Formula & Case & Theory & Remark & Result \\
\hline
bare W(110) & reaction [C4H9S]* + MoCp2H2 → H* + [C4H9S]MoH(C5H5)2 (MoCp2H2 = bis(cyclopentadienyl)dihydridomolybdenum) at a full inhibitor layer of butanethiol (bound by BuSH → C4H9S* + ½ H2; 6.1 per nm²), 1.48 nm² cell, gas at 10 Pa & transition-state theory on optB88-vdW//r2SCAN+rVV10 & not checked against measurements; from a constrained structure, not a true saddle; with estimated vibrations & log10 of the rate constant from the adsorbed state in s⁻¹ at 250 °C -50.9 \\
amorphous MoO$_{3}$, OH coverage 4.1 nm⁻² (native MoOx model) & reaction Ru(tmm)(CO)3 → Ru(tmm)(CO)2* + CO (Ru(tmm)(CO)3 = tricarbonyl(trimethylenemethane)ruthenium) at a full inhibitor layer of pyridine (bound by pyridine → C5H4N* + H*; 2.0 per nm²), less one molecule per cell,, simulation cell cross-section 1.46 nm² & HSE06-D3(BJ)//r2SCAN+rVV10 & not checked against measurements; one patch of a glass that a learned potential made & final-state energy with products adsorbed, relative to reactants at infinite separation 0.64 eV; overall energy change of reaction from isolated reactants to isolated products 0.84 eV \\
clean TiN(100) surface & MoO2Cl2 adsorbed on a full inhibitor layer of hexafluoroacetylacetone (enol) (bound by Hhfac → C5HO2F6* + ½ H2; 2.8 per nm²), less one molecule per cell,, simulation cell cross-section 1.78 nm² & transition-state theory on r2SCAN+rVV10 & not checked against measurements; its electronic state is in doubt; with estimated vibrations & activation energy for molecular desorption from the Arrhenius equation at 400 °C 2.90 eV; log10 of the pre-exponential for desorption of the adsorbed molecule without reaction, in s⁻¹, at 400 °C 19.1; base-10 logarithm of the rate constant for desorption of the intact molecule in s⁻¹ at 250 °C -8.9; base-10 logarithm of the rate constant for desorption of the intact molecule in s⁻¹ at 400 °C -2.6; base-10 logarithm of the rate constant for desorption of the intact molecule in s⁻¹ at 550 °C 1.3 \\
disordered RuO2 layer on Ru(0001), with 3.8 OH per nm² (a model of ruthenium's native oxide), carrying the product of O-H* + Ru(tmm)(CO)3 → O-Ru(CO)3(tmm·H)* & H2 adsorbed, simulation cell cross-section 1.57 nm² & r2SCAN+rVV10 & one patch of a glass that a learned potential made; the reference surface relaxed to a lower form & shortest H–Ru distance between the molecule and the surface (H in the molecule, Ru in the surface) 2.88 Å; net Bader charge of the adsorbed molecule 0.01 e \\
Mo(110) (clean surface) & reaction MoF6 → MoF4* + F* + F* at a full inhibitor layer of pyridine (bound by pyridine → C5H4N* + ½ H2; 4.6 per nm²), less one molecule per cell,, simulation cell cross-section 1.54 nm² & optB88-vdW//r2SCAN+rVV10 & not checked against measurements; an unconfirmed saddle; the inhibitors move aside, over an unknown barrier & ΔE‡ relative to the separated reactants -2.66 eV \\
a-SiO$_{2}$ in the dried state (surface concentration of free OH: 1.4/nm²) with Si sites that are strained and exposed & reaction O-H* + Mo(PhEt)2 → O-Mo(PhEt)(PhEt·H)* (Mo(PhEt)2 = bis(ethylbenzene)molybdenum), A = 1.45 nm², P = 10 Pa & transition-state theory on rev-vdW-DF2//r2SCAN+rVV10 & this method missed its lab check on sticking probabilities; a lower path may exist; one patch of a glass that a learned potential made; the slab has a lower form; with estimated vibrations & log10 of the rate constant from the adsorbed state in s⁻¹ at 250 °C -1.1 \\
W native oxide, modeled as a-WO$_{3}$ with 4.1 OH/nm² & H2O adsorbed on a full inhibitor layer of 3-hexyne (bound by hexyne + H* → C6H11*; 2.7 per nm²), A = 1.46 nm², P = 10 Pa & transition-state theory on optB88-vdW//r2SCAN+rVV10 & r2SCAN+rVV10 missed its lab check on layers' densities and losses; one patch of a glass that a learned potential made & log10(equilibrium coverage) of the molecularly adsorbed species at 250 °C, as a fraction of sites and with reactions neglected -7.3 \\
bare Ru(0001) & reaction Hf(NMe2)4 → C8H23HfN4* + H* (by C-H scission; Hf(NMe2)4 = tetrakis(dimethylamido)hafnium) at a full inhibitor layer of p-toluidine (bound by toluidine → C7H8N* + ½ H2; 1.9 per nm²), 1.57 nm² cell, gas at 10 Pa & transition-state theory on rev-vdW-DF2//r2SCAN+rVV10 & not checked against measurements; an unconfirmed saddle; assumes that the H is carried off; with estimated vibrations & log₁₀ of the net reaction rate per surface site (s⁻¹) at 150 °C, side reactions ignored -14.8; log₁₀ of the net reaction rate per surface site (s⁻¹) at 250 °C, side reactions ignored -13.3; log₁₀ of the net reaction rate per surface site (s⁻¹) at 350 °C, side reactions ignored -12.2 \\
OH-terminated amorphous HfO$_{2}$ (6.7 OH nm⁻²) & SiH3Cl adsorbed, simulation cell cross-section 1.19 nm² & optB88-vdW//r2SCAN+rVV10 & not checked against measurements; one patch of a glass that a learned potential made & non-dissociative adsorption energy (negative if bound) -0.57 eV \\
wurtzite CoO(0001) with 5.7 bridging OH per nm² (a model of cobalt's native oxide), carrying the product of Ru(EtCp)2 → C14H17Ru* + H* (by C-H scission, and then H2O leaves to the gas, taking the surface's OH with it) & reaction Ru(EtCp)(C7H8)* + H2 → RuH(C7H8)* + EtCpH, simulation cell cross-section 1.40 nm² & rev-vdW-DF2//r2SCAN+rVV10 & not checked against measurements; a higher saddle may lie on the way; a lower path may exist; a spin crossing wasn't calculated; the precursor's own reaction is doubtful; this method nearly closes the oxide's gap & surface reaction barrier starting from the adsorbed state 1.37 eV; ΔE‡ relative to the separated reactants 1.27 eV \\
Si(100)-(2×1) surface with one NH$_{2}$ and one H per dimer and all NH$_{2}$ groups aligned on one side of the row & tetrakis(ethylmethylamido)hafnium adsorbed, simulation cell cross-section 1.18 nm² & r2SCAN+rVV10 & crowded by its periodic images & shortest Hf–N distance between the molecule and the surface (Hf in the molecule, N in the surface) 2.59 Å; shortest N–H distance between the molecule and the surface (N in the molecule, H in the surface) 2.12 Å \\
bare Cu(111) & reaction [C6H6N]* + SiH(NMe2)3 → NMe2* + [C6H6N]SiH(NMe2)2 (SiH(NMe2)3 = tris(dimethylamino)silane) at a full inhibitor layer of aniline (bound by aniline → C6H6N* + ½ H2; 5.4 per nm²), 1.48 nm² cell, gas at 10 Pa & transition-state theory on r2SCAN+rVV10 & not checked against measurements; a higher saddle may lie on the way; a surface atom is drawn up, over an unknown barrier; an inhibitor lifts off the surface, over an unknown barrier; from a constrained structure, not a true saddle; with estimated vibrations & log₁₀ of the net reaction rate per surface site (s⁻¹) at 150 °C, side reactions ignored -25.6; log₁₀ of the net reaction rate per surface site (s⁻¹) at 250 °C, side reactions ignored -21.2; log₁₀ of the net reaction rate per surface site (s⁻¹) at 350 °C, side reactions ignored -18.1 \\
β-Si3N4(0001) with 6.0 OH and 6.0 NH per nm², carrying the product of O-H* + Mo(NMe2)4 → O-Mo(NMe2)3* + HNMe2 & reaction Mo(NMe2)3* + H2 → MoH(NMe2)2* + HNMe2, A = 1.50 nm², P = 10 Pa & transition-state theory on r2SCAN+rVV10 & not checked against measurements; the precursor's own reaction is doubtful; the slab has a lower form & log k$_{b}$ (base 10, backward reaction, s⁻¹) at 250 °C 7.6; log10 of the fraction of impinging molecules that react at 250 °C -13.2 \\
hydroxylated wurtzite ZnO(0001), with 5.6 bridging OH per nm² & reaction HfCl4 → HfCl3* + Cl* at a full inhibitor layer of (dimethylamino)trimethylsilane (bound by SiMe3(NMe2) + H* → SiC3H9* + C2H7N; 2.8 per nm²), 1.44 nm² cell, gas at 10 Pa & transition-state theory on r2SCAN+rVV10 & not checked against measurements; a product has no bond to the surface, and might desorb; a surface atom is drawn up, over an unknown barrier; the polar slab has an unscreened field; the product can fall back, so it assumes a further step that takes 1 s; with estimated vibrations & log₁₀ of the net reaction rate per surface site (s⁻¹) at 150 °C, side reactions ignored -9.9; log₁₀ of the net reaction rate per surface site (s⁻¹) at 250 °C, side reactions ignored -8.4; log₁₀ of the net reaction rate per surface site (s⁻¹) at 350 °C, side reactions ignored -8.8 \\
amorphous Ta$_{2}$O$_{5}$ with adsorbed O-Ru(EtCp)* (OH density 4.7 per nm²) from the reaction of Ru(EtCp)(NC4H4) with O-H* that releases pyrrole (C4H4NH) & reaction Ru(EtCp)* + H2 → RuH* + EtCpH, simulation cell cross-section 1.27 nm² & HSE06-D3(BJ)//r2SCAN+rVV10 & not checked against measurements; a lower path may exist; one patch of a glass that a learned potential made; the slab has a lower form & surface reaction barrier starting from the adsorbed state 1.43 eV; ΔE‡ relative to the separated reactants 1.06 eV \\
amorphous Al2O3 with 7.2 OH per nm², carrying the product of O-H* + Ru(EtCp)(NC4H4) → O-Ru(EtCp)* + pyrrole & reaction Ru(EtCp)* + H2 → RuH(EtCp)* + H* (with that H on an atom that held the fragment), 1.11 nm² cell & r2SCAN+rVV10 & one patch of a glass that a learned potential made; the precursor's own reaction is doubtful; the reference surface relaxed to a lower form; the slab has a lower form & newly formed H-O bond length in the product 1.04 Å; newly formed Ru-H bond length in the product 1.69 Å \\